Simulation summary

Formula & Space group & Case & Method & Remark & Result & experiment \\
\hline
rhombohedral Al$_2$PAs & R3m, no. 160 & V$_{P}^{×}$ center, 28-atom simulation cell & PBE+D3 & - & total magnetic moment per cell 1 μB; maximum local spin moment 0.232 μB & - \\
orthorhombic SnGeSeTe & Amm2, no. 38 & - & PBEsol & - & volume per atom 26 A^3/atom & - \\
tetragonal SnMg$_2$SiN$_4$ & I$\bar{4}$, no. 82 & C$_{N}$ center, substitution level 1/16 & PBE & - & substitution energy E$_{sub}$ 3.6 eV & - \\
white tin (elemental tin) & - & (110) surface plane, 4.2 Å thick & PBE & doubtful & density of states within about 0.2 eV of the Fermi energy 0.661 states/eV per atom & - \\
monoclinic InGaSe$_2$ (indium gallium selenide) & Pm, no. 6 & - & SevenNet-l3i5+D3(BJ) (machine-learned potential) & - & compression modulus 29 GPa & - \\
rhombohedral GaInNAs & R3m, no. 160 & - & PET-MAD-S 1.6 (machine-learned potential) & - & volume per atom 19 A^3/atom & - \\
tetragonal LaIrSi$_3$ (lanthanum iridium silicide) & I4mm, no. 107 & - & rVV10 & - & density of states within about 0.2 eV of the Fermi energy 0.326 states/eV per atom & - \\
LaLuO3 & Pnma & Cl substituting for O (4-fold site), 8.33% Cl & r2SCAN+rVV10 & doubtful & total magnetic moment per cell 1 μB & - \\
cubic SnPb$_3$Te$_4$ (tin lead telluride) & Pm$\bar{3}$m, no. 221 & - & SevenNet-l3i5 (machine-learned potential) & - & ΔH$_f$ -0.4 eV/atom & - \\
Fe2GeS2Se & Pc & (010) surface, 11.2 Å film & PBEsol & doubtful & surface energy 1.4 J m⁻² & - \\
orthorhombic PtSi & Pnma & (001) surface, 12.0 Å film & LDA & - & work function φ 4.9 eV & PtSi (Pnma): work function = 5.4 eV (approximate mid-value of reported values) \\
tetragonal SnCuO$_2$ (tin copper oxide) & P4mm, no. 99 & two-dimensional crystal, 4-layer stack & PBE+D3(BJ) & doubtful & cleavage energy E$_{cl}$ 0.5 J m⁻² & - \\
Ga3AlPAs3 & Cm & - & PBEsol & - & volume per atom 22 A^3/atom & - \\
SrPd5 & P6/mmm & - & LDA & - & density of states within about 0.4 eV of the Fermi energy 0.811 states/eV per atom & - \\
monoclinic WMoSi$_4$ (tungsten molybdenum silicide) & C2/m, no. 12 & - & PBEsol & - & shortest nearest-neighbor distance 2.584 Å & - \\
In2MnFeO6 & P-6m2 & - & r2SCAN & not the ground state; doubtful: it includes the strain energy of another functional's geometry & ΔH$_f$ -1.8 eV/atom & - \\
Nb12Al2GaSn & Fm-3 & - & PBEsol & - & ΔH$_f$ -0.2 eV/atom & - \\
rhombohedral SnGe$_2$Si$_2$ & R3m, no. 160 & - & PBE & - & a 4.113 Å; lattice parameter c 50.49 Å & - \\
monoclinic LuAl$_2$GaO$_6$ (lutetium aluminum gallium oxide) & Cm, no. 8 & - & PBE & doubtful & hole effective mass (harmonic mean over directions) 3.594 m_e & - \\
vanadium(IV) oxide(B) & C2/m, no. 12 & (001) surface plane, 12.3 Å thick & r2SCAN & - & magnetic moment 0.3 μB per atom & - \\
trigonal Hf$_3$ZrSe$_8$ (hafnium zirconium selenide) & P$\bar{3}$m1, no. 164 & V$_{Hf}^{×}$ center (site 2 of 2), 36 atoms per supercell, pure elements as reference & LDA & doubtful: it includes the strain energy of another functional's geometry & ΔE$_f$ 7.4 eV & - \\
tetragonal lead(IV) fluoride & I4/mmm, no. 139 & two-dimensional crystal, 2-layer stack & r2SCAN+rVV10 & - & ionization energy 11.2 eV & - \\
Cu2CoSnS4 & I-42m & Cr substituting for Co, 1 in 4 & WC & doubtful: it includes the strain energy of another functional's geometry & substitution energy E$_{sub}$ -0.2 eV & - \\
HfSnS2Se2 & Pm & sheet, 2 layers & PBE+D3(BJ) & - & cleavage energy E$_{cl}$ 0.4 J m⁻² & - \\